Calculated properties

ωB97M-V//r2SCAN+rVV10 run on GaF3(01-12) at its fivefold site, reaction Ga(SCH3)2* + F* → Ga vacancy + GaF(SCH3)2(g) at a top Ga atom (originally bonded to 5 F), 2.01 nm² cell (remark: not checked against measurements; a state may be metastable) finished: energy required for desorption of the etch product = 4.45 eV
r2SCAN+rVV10 run on six-coordinate site of α-AlF3(01-12), reaction Al(NH2)2* + F* → Al vacancy + AlF(NH2)2(g) at a top Al atom (originally bonded to 6 F), surface unit cell of 1.92 nm² (remark: not checked against measurements) finished: energy required for desorption of the etch product = 6.58 eV
RPBE//r2SCAN+rVV10 run on CaF2(111), reaction Ca(py)* + 2 F* → Ca vacancy + CaF2(py)(g) (py = pyridine) at a top Ca atom (originally bonded to 7 F), 1.52 nm² cell (remark: not checked against measurements) finished: energy required for desorption of the etch product = 4.01 eV